Relaxed structures from a DFT study of the reaction O-Sb(OEt)2* + H2O + H2O → O-Sb(OH)(OEt)* + EtOH + H2O (co-reactant's ligand exchange; following O-H* + Sb(OEt)3 → O-Sb(OEt)2* + EtOH; the grafted Sb is bonded to one O of the surface) on α-cristobalite SiO2(101) with 4.9 single silanols per nm²

They can include metastable forms and reference structures, such as a clean host or a free molecule. Learned potentials proposed many of the starting structures, and made any amorphous part.

A slab (C4H29O68SbSi32), relaxed in r2SCAN+rVV10 with the first 40 atoms held:
134
Lattice="12.8567 0 0 -2.0524 12.6918 0 0 0 25" pbc="T T F"
H 7.08 2.814 6
H 3.353 5.987 6
H -0.375 9.16 6
H 8.755 12.333 6
H 1.73 0.184 6.474
H 10.859 3.357 6.474
H 7.132 6.53 6.474
H 3.405 9.703 6.474
O 5.86 1.102 7.332
O 2.133 4.275 7.332
O 11.262 7.448 7.332
O 7.535 10.621 7.332
Si 6.589 2.542 7.355
Si 2.862 5.715 7.355
Si -0.866 8.888 7.355
Si 8.264 12.061 7.355
Si 2.254 0.295 7.843
O 9.267 0.518 7.774
Si 11.383 3.467 7.843
O 5.539 3.691 7.774
Si 7.656 6.64 7.843
O 1.812 6.864 7.774
Si 3.929 9.813 7.843
O 10.941 10.037 7.774
O 0 2.816 7.898
O 9.129 5.989 7.898
O 5.402 9.162 7.898
O 1.675 12.335 7.898
Si 5.232 0.017 8.345
O 2.383 1.84 8.29
Si 1.505 3.19 8.345
O 11.512 5.013 8.29
Si 10.634 6.363 8.345
O 7.785 8.186 8.29
Si 6.907 9.536 8.345
O 4.058 11.358 8.29
O 7.806 2.577 8.414
O 4.078 5.75 8.414
O 0.351 8.923 8.414
O 9.481 12.096 8.414
Si 1.65 8.066 8.848
Si 10.777 11.241 8.838
Si 9.108 1.718 8.854
O 10.406 2.679 8.862
Si 5.376 4.89 8.856
O 6.68 5.845 8.865
O 2.954 9.018 8.866
O -0.773 12.189 8.866
O 5.25 0.65 9.831
O 1.54 3.855 9.808
O 10.635 6.989 9.836
O 6.953 10.164 9.829
O 8.955 1.124 10.349
O 1.451 7.491 10.348
O 10.54 10.657 10.323
O 5.175 4.32 10.354
O 0.12 2.166 11.21
Si 4.631 0.389 11.3
Si 0.898 3.586 11.256
O 9.249 5.345 11.343
Si 10.026 6.761 11.313
O 5.553 8.468 11.254
Si 6.318 9.896 11.282
O 1.815 11.652 11.262
O -0.126 4.784 11.613
O 5.286 11.085 11.632
O 3.608 1.577 11.677
O 9.026 7.973 11.688
Si -1.734 10.873 11.808
Si 9.452 1.331 11.88
Si 5.686 4.483 11.884
Si 1.978 7.683 11.863
O -0.287 10.185 11.95
O 10.934 0.733 12.128
O 7.159 3.855 12.061
O 3.452 7.065 12.056
O -1.582 12.43 12.195
Si 12.486 1.114 12.347
O 9.554 2.896 12.25
O 5.819 6.044 12.294
O 2.087 9.233 12.295
O 5.825 0.402 12.393
O 2.069 3.608 12.36
Si 8.685 4.25 12.405
O 11.231 6.801 12.396
Si 4.993 7.425 12.364
O 7.477 9.925 12.411
Si 1.228 10.606 12.353
O 8.414 0.531 12.828
Si 3.36 2.727 12.798
Si -0.332 5.905 12.76
Si 8.823 9.125 12.81
O 10.11 10.127 12.838
Si 5.086 12.23 12.763
O 4.654 3.705 12.854
O 0.963 6.886 12.852
O -0.106 1.776 13.812
O 5.145 8.114 13.838
O 1.28 11.291 13.796
O 8.766 4.825 13.916
H 0.827 1.816 14.086
O 2.922 2.112 14.22
O -0.653 5.216 14.195
O 4.823 11.525 14.209
H 9.636 5.035 14.27
H 5.959 7.917 14.315
O 8.606 8.528 14.296
H 5.126 10.614 14.293
H -0.311 4.33 14.352
H 11.122 9.622 14.442
H 3.464 1.439 14.717
H 6.293 1.78 14.711
H 1.361 7.925 14.739
H 9.359 8.565 14.906
H -0.921 12.382 14.951
H 0.055 8.56 15.261
O 11.24 9.186 15.3
O 1.03 8.577 15.367
H 5.245 2.87 15.623
Sb 1.898 11.058 15.636
O 4.239 0.356 15.661
C 5.961 2.052 15.714
H -1.191 9.873 15.854
C -0.743 12.347 16.032
H 1.86 0.559 16.306
H 6.826 2.416 16.272
O 0.049 11.185 16.341
C 5.346 0.865 16.42
H 6.101 0.079 16.547
H 10.221 11.404 16.504
H 12.262 0.475 16.551
C 10.805 12.282 16.785
H 4.993 1.154 17.416
H -1.877 12.251 17.861

A slab (C4H29O68SbSi32), relaxed in r2SCAN+rVV10 with the first 40 atoms held:
134
Lattice="12.8567 0 0 -2.0524 12.6918 0 0 0 25" pbc="T T F"
H 7.08 2.814 6
H 3.353 5.987 6
H -0.375 9.16 6
H 8.755 12.333 6
H 1.73 0.184 6.474
H 10.859 3.357 6.474
H 7.132 6.53 6.474
H 3.405 9.703 6.474
O 5.86 1.102 7.332
O 2.133 4.275 7.332
O 11.262 7.448 7.332
O 7.535 10.621 7.332
Si 6.589 2.542 7.355
Si 2.862 5.715 7.355
Si -0.866 8.888 7.355
Si 8.264 12.061 7.355
Si 2.254 0.295 7.843
O 9.267 0.518 7.774
Si 11.383 3.467 7.843
O 5.539 3.691 7.774
Si 7.656 6.64 7.843
O 1.812 6.864 7.774
Si 3.929 9.813 7.843
O 10.941 10.037 7.774
O 0 2.816 7.898
O 9.129 5.989 7.898
O 5.402 9.162 7.898
O 1.675 12.335 7.898
Si 5.232 0.017 8.345
O 2.383 1.84 8.29
Si 1.505 3.19 8.345
O 11.512 5.013 8.29
Si 10.634 6.363 8.345
O 7.785 8.186 8.29
Si 6.907 9.536 8.345
O 4.058 11.358 8.29
O 7.806 2.577 8.414
O 4.078 5.75 8.414
O 0.351 8.923 8.414
O 9.481 12.096 8.414
Si 1.646 8.065 8.844
Si 10.777 11.24 8.844
Si 9.108 1.72 8.855
O 10.407 2.678 8.862
Si 5.376 4.891 8.858
O 6.68 5.846 8.865
O 2.956 9.012 8.868
O -0.772 12.189 8.865
O 5.253 0.647 9.833
O 1.55 3.857 9.806
O 10.661 6.999 9.827
O 6.95 10.13 9.848
O 1.403 7.481 10.332
O 10.537 10.673 10.333
O 8.951 1.151 10.361
O 5.18 4.334 10.364
O 0.151 2.122 11.176
Si 0.909 3.552 11.246
O 9.244 5.31 11.247
O 1.857 11.6 11.237
Si 4.641 0.353 11.301
Si 10.026 6.726 11.279
O 5.538 8.464 11.311
Si 6.335 9.876 11.314
O -0.135 4.731 11.607
O 3.598 1.52 11.694
O 9.009 7.922 11.657
O 5.323 11.079 11.664
Si 1.94 7.644 11.842
Si -1.739 10.856 11.831
Si 9.451 1.346 11.892
Si 5.667 4.48 11.903
O -0.282 10.18 11.92
O 3.408 6.993 11.976
O 10.936 0.754 12.124
O 7.156 3.891 12.09
O -1.596 12.411 12.244
Si 12.493 1.11 12.341
O 9.543 2.909 12.295
O 2.08 3.578 12.349
O 2.066 9.183 12.304
Si 1.232 10.578 12.335
O 5.836 0.384 12.392
Si 8.692 4.277 12.375
O 5.758 6.033 12.363
O 11.204 6.735 12.389
Si 4.919 7.409 12.365
O 7.498 9.875 12.442
O 8.42 0.544 12.842
Si 3.355 2.682 12.804
Si -0.355 5.848 12.753
O 0.931 6.846 12.842
Si 8.858 9.069 12.79
O 10.1 10.096 12.831
Si 5.101 12.229 12.784
O 4.655 3.656 12.854
O -0.107 1.837 13.779
O 8.842 4.978 13.84
O 5.018 8.158 13.815
O 1.307 11.296 13.757
H 0.821 1.858 14.075
O 2.903 2.094 14.231
H 9.732 4.994 14.213
O -0.681 5.146 14.181
O 4.846 11.542 14.238
H -0.355 4.248 14.316
O 8.815 8.41 14.279
H 5.166 10.639 14.336
H 8.47 7.513 14.352
H 1.019 8.031 14.485
H 4.764 7.658 14.594
H 3.409 1.402 14.748
H 6.194 1.708 14.788
H -0.665 12.596 14.849
O 0.884 8.606 15.247
H 10.456 8.718 15.444
H 10.16 11.307 15.386
H -0.077 8.517 15.477
Sb 1.76 11.005 15.635
O 4.111 0.312 15.71
H 5.162 2.809 15.709
C 5.863 1.977 15.793
H 12.005 0.283 15.915
C -0.861 12.33 15.892
O 11.214 8.728 16.046
C 10.521 12.061 16.091
H -1.421 9.661 16.195
O -0.113 11.152 16.23
H 6.731 2.316 16.361
H 1.521 0.473 16.52
C 5.22 0.792 16.481
H 3.91 12.686 16.605
H 10.323 11.717 17.108
H 4.866 1.078 17.478

A slab (C4H29O68SbSi32), relaxed in r2SCAN+rVV10 with the first 40 atoms held:
134
Lattice="12.8567 0 0 -2.0524 12.6918 0 0 0 25" pbc="T T F"
H 7.08 2.814 6
H 3.353 5.987 6
H -0.375 9.16 6
H 8.755 12.333 6
H 1.73 0.184 6.474
H 10.859 3.357 6.474
H 7.132 6.53 6.474
H 3.405 9.703 6.474
O 5.86 1.102 7.332
O 2.133 4.275 7.332
O 11.262 7.448 7.332
O 7.535 10.621 7.332
Si 6.589 2.542 7.355
Si 2.862 5.715 7.355
Si -0.866 8.888 7.355
Si 8.264 12.061 7.355
Si 2.254 0.295 7.843
O 9.267 0.518 7.774
Si 11.383 3.467 7.843
O 5.539 3.691 7.774
Si 7.656 6.64 7.843
O 1.812 6.864 7.774
Si 3.929 9.813 7.843
O 10.941 10.037 7.774
O 0 2.816 7.898
O 9.129 5.989 7.898
O 5.402 9.162 7.898
O 1.675 12.335 7.898
Si 5.232 0.017 8.345
O 2.383 1.84 8.29
Si 1.505 3.19 8.345
O 11.512 5.013 8.29
Si 10.634 6.363 8.345
O 7.785 8.186 8.29
Si 6.907 9.536 8.345
O 4.058 11.358 8.29
O 7.806 2.577 8.414
O 4.078 5.75 8.414
O 0.351 8.923 8.414
O 9.481 12.096 8.414
Si 1.648 8.068 8.837
Si 10.777 11.239 8.844
Si 9.107 1.719 8.855
O 10.407 2.677 8.863
Si 5.376 4.891 8.857
O 6.68 5.846 8.865
O 2.956 9.015 8.867
O -0.774 12.189 8.864
O 5.266 0.652 9.83
O 1.506 3.849 9.818
O 10.67 6.999 9.826
O 6.964 10.137 9.844
O 1.42 7.476 10.322
O 10.549 10.647 10.325
O 8.937 1.14 10.354
O 5.181 4.331 10.362
O 1.864 11.611 11.226
Si 4.661 0.356 11.3
O 0.182 2.112 11.25
Si 0.924 3.548 11.291
O 9.3 5.277 11.251
Si 10.057 6.706 11.283
O 5.591 8.443 11.302
Si 6.367 9.865 11.314
O 3.627 1.522 11.704
O -0.119 4.712 11.72
O 9.016 7.88 11.668
O 5.338 11.049 11.676
Si 1.996 7.659 11.812
Si -1.709 10.822 11.816
Si 9.47 1.307 11.878
Si 5.701 4.464 11.891
O 3.455 6.989 11.942
O -0.247 10.148 11.896
O 7.193 3.869 12.038
O 10.947 0.686 12.06
O -1.57 12.374 12.225
O 9.574 2.867 12.293
O 2.135 3.59 12.348
O 2.131 9.199 12.267
Si 1.26 10.572 12.314
O 5.858 0.365 12.39
Si 12.492 1.056 12.359
Si 8.726 4.235 12.358
O 5.802 6.015 12.36
O 11.244 6.742 12.38
Si 4.965 7.392 12.351
O 7.536 9.868 12.435
O 8.443 0.514 12.841
Si 3.395 2.684 12.815
Si -0.3 5.896 12.797
O 0.985 6.894 12.831
Si 8.884 9.044 12.786
O 10.144 10.049 12.823
Si 5.117 12.207 12.787
O 4.707 3.643 12.861
O -0.218 1.688 13.841
O 8.851 4.926 13.832
O 5.051 8.139 13.803
O 1.321 11.26 13.752
H 0.672 1.92 14.142
O 2.956 2.105 14.247
O 4.855 11.526 14.243
H 9.702 4.825 14.273
O -0.531 5.265 14.274
H 8.497 7.492 14.347
O 8.833 8.392 14.281
H 5.183 10.626 14.343
H 1.103 8.053 14.395
H 4.817 7.629 14.582
H 3.45 1.399 14.743
H 6.269 1.661 14.844
H -0.289 5.793 15.039
H -0.598 12.617 14.966
O 0.982 8.487 15.249
H 0.005 8.467 15.41
H 10.503 8.66 15.357
H 10.239 11.265 15.355
Sb 1.823 10.967 15.618
O 4.156 0.266 15.717
H 5.203 2.759 15.728
C 5.905 1.931 15.837
O 11.279 8.634 15.937
H 12.053 0.183 16.024
C -0.805 12.258 15.978
H -1.356 9.559 16.139
C 10.578 11.956 16.13
O -0.048 11.06 16.231
H 6.754 2.277 16.431
C 5.248 0.746 16.51
H 1.558 0.346 16.681
H 3.937 12.64 16.652
H 10.37 11.522 17.11
H 4.872 1.032 17.5

A slab (C4H29O68SbSi32), relaxed in r2SCAN+rVV10 with the first 40 atoms held:
134
Lattice="12.8567 0 0 -2.0524 12.6918 0 0 0 25" pbc="T T F"
H 7.08 2.814 6
H 3.353 5.987 6
H -0.375 9.16 6
H 8.755 12.333 6
H 1.73 0.184 6.474
H 10.859 3.357 6.474
H 7.132 6.53 6.474
H 3.405 9.703 6.474
O 5.86 1.102 7.332
O 2.133 4.275 7.332
O 11.262 7.448 7.332
O 7.535 10.621 7.332
Si 6.589 2.542 7.355
Si 2.862 5.715 7.355
Si -0.866 8.888 7.355
Si 8.264 12.061 7.355
Si 2.254 0.294 7.843
O 9.266 0.518 7.774
Si 11.383 3.467 7.843
O 5.539 3.691 7.774
Si 7.656 6.64 7.843
O 1.812 6.864 7.774
Si 3.929 9.813 7.843
O 10.942 10.037 7.774
O 0 2.816 7.898
O 9.129 5.989 7.898
O 5.402 9.162 7.898
O 1.675 12.335 7.898
Si 5.232 0.017 8.345
O 2.383 1.84 8.29
Si 1.505 3.19 8.345
O 11.512 5.013 8.29
Si 10.634 6.363 8.345
O 7.785 8.186 8.29
Si 6.907 9.536 8.345
O 4.058 11.358 8.29
O 7.806 2.577 8.414
O 4.078 5.75 8.414
O 0.351 8.923 8.414
O 9.48 12.096 8.414
Si 9.099 1.717 8.849
O 10.409 2.666 8.868
Si 5.383 4.895 8.85
O 6.682 5.852 8.863
Si 1.651 8.066 8.856
O 2.954 9.02 8.863
Si 10.776 11.237 8.85
O -0.776 12.191 8.865
O 5.251 0.659 9.829
O 1.493 3.785 9.846
O 10.683 7.006 9.823
O 6.969 10.181 9.818
O 8.833 1.14 10.331
O 10.557 10.646 10.337
O 5.228 4.333 10.357
O 1.473 7.512 10.366
O 9.354 5.252 11.234
O 5.53 8.469 11.183
Si 6.308 9.887 11.249
O 1.77 11.68 11.231
Si 4.622 0.397 11.291
Si 0.912 3.572 11.337
Si 10.058 6.709 11.273
O 0.155 2.151 11.451
O 8.977 7.862 11.623
O 5.266 11.066 11.597
O 3.637 1.607 11.697
O -0.096 4.784 11.692
Si 9.416 1.269 11.835
O 10.879 0.604 11.875
Si 5.76 4.538 11.874
Si 1.971 7.712 11.896
Si 11.072 10.82 11.86
O -0.305 10.192 12.018
O 7.235 3.932 12.098
O 3.451 7.102 12.111
O 9.568 2.818 12.272
O 5.847 6.1 12.281
Si 4.998 7.467 12.345
O 2.083 9.274 12.308
Si 1.213 10.638 12.342
O -1.671 12.366 12.294
O 5.81 0.371 12.393
Si 12.347 1.026 12.422
O 2.142 3.657 12.384
Si 8.795 4.229 12.367
O 11.213 6.781 12.401
O 7.459 9.883 12.386
Si 8.775 9.012 12.744
Si 5.068 12.19 12.742
O 8.401 0.482 12.828
Si 3.443 2.787 12.79
O 4.744 3.745 12.839
Si -0.329 5.928 12.819
O 10.055 9.995 12.821
O 0.947 6.928 12.869
O 9.021 4.911 13.833
O 5.213 8.207 13.792
O 1.337 11.374 13.769
O 12.193 1.498 13.942
H 6.112 8.148 14.144
H 9.93 4.882 14.167
O 8.442 8.313 14.183
H 5.017 10.493 14.177
O 4.793 11.434 14.168
O 3.108 2.241 14.27
O -0.691 5.298 14.262
H 8.771 7.415 14.307
H -0.086 2.145 14.409
H 6.538 1.982 14.471
H -0.104 4.637 14.689
H -1.08 11.656 14.743
H 3.694 1.616 14.766
H 1.697 3.043 14.932
H -0.238 9.33 15.129
O 0.815 3.249 15.308
C 6.322 2.207 15.516
H 5.595 3.02 15.544
H 10.896 9.411 15.453
O 4.587 0.533 15.605
Sb 2.029 11.325 15.58
C -0.988 9.769 15.796
C -0.951 11.282 15.761
H 7.243 2.554 15.987
H 6.546 0.188 16.222
C 5.801 0.988 16.241
H 0.869 2.797 16.175
O 0.264 11.823 16.314
H -1.762 11.698 16.365
H -0.815 9.396 16.808
H 1.911 0.765 16.95
H 5.571 1.229 17.283
O 1.583 1.597 17.351
H 1.187 1.332 18.184

A slab (C4H25O66SbSi32), relaxed in r2SCAN+rVV10 with the first 40 atoms held:
128
Lattice="12.8567 0 0 -2.0524 12.6918 0 0 0 25" pbc="T T F"
H 7.08 2.814 6
H 3.353 5.987 6
H -0.375 9.16 6
H 8.755 12.333 6
H 1.73 0.184 6.474
H 10.859 3.357 6.474
H 7.132 6.53 6.474
H 3.405 9.703 6.474
O 5.86 1.102 7.332
O 2.133 4.275 7.332
O 11.262 7.448 7.332
O 7.535 10.621 7.332
Si 6.589 2.542 7.355
Si 2.862 5.715 7.355
Si -0.866 8.888 7.355
Si 8.264 12.061 7.355
Si 2.254 0.294 7.843
O 9.266 0.518 7.774
Si 11.383 3.467 7.843
O 5.539 3.691 7.774
Si 7.656 6.64 7.843
O 1.812 6.864 7.774
Si 3.929 9.813 7.843
O 10.942 10.037 7.774
O 0 2.816 7.898
O 9.129 5.989 7.898
O 5.402 9.162 7.898
O 1.675 12.335 7.898
Si 5.232 0.017 8.345
O 2.383 1.84 8.29
Si 1.505 3.19 8.345
O 11.512 5.013 8.29
Si 10.634 6.363 8.345
O 7.785 8.186 8.29
Si 6.907 9.536 8.345
O 4.058 11.358 8.29
O 7.806 2.577 8.414
O 4.078 5.75 8.414
O 0.351 8.923 8.414
O 9.48 12.096 8.414
Si 10.776 11.238 8.848
Si 9.108 1.719 8.855
O 10.407 2.677 8.864
Si 5.378 4.893 8.856
O 6.681 5.848 8.863
Si 1.65 8.066 8.854
O 2.954 9.019 8.864
O -0.775 12.189 8.866
O 5.233 0.65 9.833
O 1.519 3.837 9.819
O 10.661 7.001 9.825
O 6.949 10.171 9.824
O 10.537 10.653 10.333
O 8.941 1.15 10.359
O 5.194 4.334 10.362
O 1.456 7.503 10.357
O 0.095 2.151 11.245
O 9.204 5.328 11.232
O 5.473 8.504 11.22
O 1.739 11.682 11.25
Si 4.583 0.406 11.293
Si 0.861 3.579 11.264
Si 9.986 6.746 11.26
Si 6.268 9.916 11.255
O -0.172 4.777 11.601
O 8.959 7.947 11.592
O 5.254 11.127 11.575
O 3.587 1.618 11.667
Si 9.412 1.355 11.897
Si 5.658 4.538 11.902
Si 1.921 7.704 11.896
Si 11.049 10.841 11.855
O -0.342 10.194 12.02
O 3.399 7.102 12.136
O 10.886 0.761 12.166
O 7.132 3.933 12.153
O -1.666 12.401 12.244
O 9.505 2.92 12.286
O 5.775 6.105 12.291
O 2.031 9.262 12.309
O 5.769 0.397 12.398
Si 12.446 1.107 12.387
O 2.026 3.623 12.375
Si 8.681 4.303 12.382
O 11.14 6.768 12.395
Si 4.943 7.484 12.369
O 7.413 9.925 12.399
Si 1.177 10.638 12.36
Si -0.395 5.902 12.746
Si 8.74 9.065 12.744
Si 5.044 12.238 12.735
O 8.354 0.56 12.829
Si 3.333 2.76 12.799
O 0.876 6.9 12.836
O 10.007 10.066 12.827
O 4.613 3.758 12.851
O 8.914 5.008 13.837
O 5.157 8.212 13.82
O 1.296 11.344 13.794
O -0.143 1.765 13.851
H 0.777 1.755 14.16
O 2.929 2.139 14.228
H 9.82 4.962 14.173
O -0.747 5.189 14.168
H 6.052 8.148 14.181
O 8.421 8.333 14.165
H 5.032 10.536 14.175
O 4.81 11.476 14.159
H 8.728 7.425 14.268
H -0.331 4.342 14.358
H 6.396 2.023 14.504
H 3.526 1.53 14.728
H -1.044 11.535 14.898
H -0.261 9.164 15.001
H 10.876 9.253 15.371
C 6.148 2.238 15.545
O 4.495 0.481 15.597
H 5.383 3.015 15.558
Sb 2.069 11.235 15.584
C -0.989 9.541 15.726
C -0.896 11.048 15.868
H 7.041 2.628 16.036
H 6.455 0.233 16.258
C 5.668 0.994 16.257
O 0.34 11.468 16.445
H -1.676 11.414 16.541
H -0.806 9.055 16.686
H 5.41 1.223 17.297

A slab (C2H21O66SbSi32), relaxed in r2SCAN+rVV10 with the first 40 atoms held:
122
Lattice="12.8567 0 0 -2.0524 12.6918 0 0 0 25" pbc="T T F"
H 7.08 2.814 6
H 3.353 5.987 6
H -0.375 9.16 6
H 8.755 12.333 6
H 1.73 0.184 6.474
H 10.859 3.357 6.474
H 7.132 6.53 6.474
H 3.405 9.703 6.474
O 5.86 1.102 7.332
O 2.133 4.275 7.332
O 11.262 7.448 7.332
O 7.535 10.621 7.332
Si 6.589 2.542 7.355
Si 2.862 5.715 7.355
Si -0.866 8.888 7.355
Si 8.264 12.061 7.355
Si 2.254 0.295 7.843
O 9.267 0.518 7.774
Si 11.383 3.467 7.843
O 5.539 3.691 7.774
Si 7.656 6.64 7.843
O 1.812 6.864 7.774
Si 3.929 9.813 7.843
O 10.941 10.037 7.774
O 0 2.816 7.898
O 9.129 5.989 7.898
O 5.402 9.162 7.898
O 1.675 12.335 7.898
Si 5.232 0.017 8.345
O 2.383 1.84 8.29
Si 1.505 3.19 8.345
O 11.512 5.013 8.29
Si 10.634 6.363 8.345
O 7.785 8.186 8.29
Si 6.907 9.536 8.345
O 4.058 11.358 8.29
O 7.806 2.577 8.414
O 4.078 5.75 8.414
O 0.351 8.923 8.414
O 9.481 12.096 8.414
Si 10.775 11.238 8.849
Si 9.109 1.72 8.852
O 10.408 2.678 8.864
Si 5.378 4.892 8.855
O 6.681 5.848 8.863
Si 1.65 8.065 8.853
O 2.953 9.02 8.864
O -0.773 12.187 8.866
O 5.235 0.639 9.839
O 1.529 3.836 9.818
O 10.666 7.007 9.822
O 6.936 10.173 9.826
O 10.523 10.668 10.337
O 8.944 1.149 10.356
O 5.194 4.327 10.358
O 1.46 7.488 10.352
O 0.14 2.118 11.234
O 9.224 5.316 11.214
O 5.486 8.496 11.231
Si 4.594 0.398 11.302
Si 0.879 3.562 11.263
Si 9.999 6.738 11.258
Si 6.276 9.909 11.267
O 1.768 11.667 11.288
O -0.174 4.74 11.605
O 8.966 7.929 11.601
O 5.259 11.113 11.618
O 3.591 1.605 11.673
Si 9.433 1.356 11.887
Si 5.676 4.525 11.893
Si 1.933 7.675 11.89
Si 11.057 10.827 11.855
O -0.333 10.174 11.968
O 10.906 0.754 12.145
O 7.153 3.918 12.125
O 3.414 7.079 12.122
O 9.531 2.918 12.281
O 5.795 6.09 12.284
O 2.037 9.232 12.304
O -1.654 12.38 12.279
O 5.786 0.418 12.404
Si 12.465 1.093 12.381
O 2.044 3.618 12.376
Si 8.698 4.296 12.366
O 11.157 6.752 12.388
Si 4.956 7.465 12.372
O 7.434 9.924 12.397
Si 1.176 10.601 12.363
Si -0.386 5.875 12.744
Si 5.06 12.257 12.743
O 8.382 0.56 12.826
Si 3.351 2.756 12.798
O 4.641 3.738 12.85
O 0.894 6.861 12.827
Si 8.751 9.05 12.751
O 10.03 10.038 12.83
O -0.146 1.786 13.837
O 8.919 5.008 13.819
O 5.165 8.175 13.829
O 1.242 11.262 13.819
H 0.775 1.803 14.143
O 2.954 2.138 14.232
H 9.82 4.958 14.167
O -0.742 5.166 14.167
H 6.058 8.104 14.193
O 8.413 8.327 14.17
O 4.793 11.562 14.201
H -0.358 4.299 14.337
H 8.736 7.426 14.291
H 5.105 10.655 14.302
H 3.547 1.514 14.712
H -0.471 12.553 14.97
H 5.443 0.515 15.335
H 10.846 10.669 15.462
O 4.514 0.397 15.568
Sb 2.031 11.151 15.606
H 10.047 12.226 15.732
C -0.684 12.274 16.006
C 10.841 11.564 16.086
O 0.348 11.41 16.509
H 1.368 0.494 16.612
H 10.622 11.271 17.113

A slab (C2H21O66SbSi32), relaxed in r2SCAN+rVV10 with the first 40 atoms held:
122
Lattice="12.8567 0 0 -2.0524 12.6918 0 0 0 25" pbc="T T F"
H 7.08 2.814 6
H 3.353 5.987 6
H -0.375 9.16 6
H 8.755 12.333 6
H 1.73 0.184 6.474
H 10.859 3.357 6.474
H 7.132 6.53 6.474
H 3.405 9.703 6.474
O 5.86 1.102 7.332
O 2.133 4.275 7.332
O 11.262 7.448 7.332
O 7.535 10.621 7.332
Si 6.589 2.542 7.355
Si 2.862 5.715 7.355
Si -0.866 8.888 7.355
Si 8.264 12.061 7.355
Si 2.254 0.295 7.843
O 9.267 0.518 7.774
Si 11.383 3.467 7.843
O 5.539 3.691 7.774
Si 7.656 6.64 7.843
O 1.812 6.864 7.774
Si 3.929 9.813 7.843
O 10.941 10.037 7.774
O 0 2.816 7.898
O 9.129 5.989 7.898
O 5.402 9.162 7.898
O 1.675 12.335 7.898
Si 5.232 0.017 8.345
O 2.383 1.84 8.29
Si 1.505 3.19 8.345
O 11.512 5.013 8.29
Si 10.634 6.363 8.345
O 7.785 8.186 8.29
Si 6.907 9.536 8.345
O 4.058 11.358 8.29
O 7.806 2.577 8.414
O 4.078 5.75 8.414
O 0.351 8.923 8.414
O 9.481 12.096 8.414
Si 10.775 11.237 8.848
Si 9.109 1.721 8.851
O 10.408 2.678 8.864
Si 5.378 4.892 8.855
O 6.68 5.848 8.863
Si 1.65 8.065 8.854
O 2.953 9.02 8.864
O -0.774 12.187 8.866
O 5.237 0.639 9.838
O 1.529 3.837 9.819
O 10.665 7.008 9.821
O 6.934 10.174 9.826
O 10.522 10.662 10.334
O 8.944 1.146 10.353
O 5.195 4.324 10.357
O 1.462 7.492 10.354
O 0.133 2.129 11.238
O 9.218 5.326 11.22
O 5.487 8.501 11.239
Si 4.593 0.402 11.3
Si 0.879 3.568 11.264
Si 9.998 6.745 11.26
Si 6.276 9.915 11.269
O 1.767 11.672 11.289
O -0.168 4.752 11.606
O 8.97 7.941 11.603
O 5.26 11.12 11.621
O 3.59 1.611 11.662
Si 9.437 1.358 11.883
Si 5.678 4.523 11.892
Si 1.936 7.682 11.891
Si 11.059 10.829 11.851
O -0.332 10.174 11.965
O 10.907 0.753 12.142
O 7.154 3.917 12.127
O 3.415 7.083 12.124
O 9.537 2.922 12.268
O 5.795 6.089 12.278
O 2.041 9.239 12.306
O -1.647 12.385 12.26
O 5.784 0.425 12.403
Si 12.466 1.093 12.378
O 2.044 3.619 12.379
Si 8.699 4.297 12.366
O 11.156 6.758 12.388
Si 4.958 7.464 12.375
O 7.436 9.934 12.398
Si 1.175 10.606 12.364
Si -0.385 5.886 12.745
Si 5.06 12.268 12.742
O 8.382 0.57 12.824
Si 3.351 2.756 12.794
O 4.641 3.737 12.849
O 0.895 6.871 12.83
Si 8.753 9.062 12.752
O 10.032 10.05 12.834
O -0.142 1.769 13.84
O 8.923 4.996 13.824
O 5.17 8.162 13.837
O 1.234 11.268 13.821
H 0.779 1.782 14.146
O 2.958 2.125 14.224
H 9.826 4.947 14.168
O -0.743 5.18 14.169
H 6.064 8.092 14.197
O 8.408 8.34 14.171
O 4.79 11.58 14.203
H 8.759 7.453 14.309
H 5.147 10.693 14.329
H -0.329 4.332 14.361
H 3.557 1.498 14.697
H -0.588 12.418 15.036
H 5.448 0.523 15.353
O 4.517 0.394 15.568
Sb 2.056 11.141 15.592
C -0.697 12.18 16.1
H -1.605 11.579 16.206
O 0.391 11.355 16.54
H 0.386 1.324 16.643
H 2.152 1.368 16.803
C 1.266 0.746 16.937
H 1.175 0.493 17.994
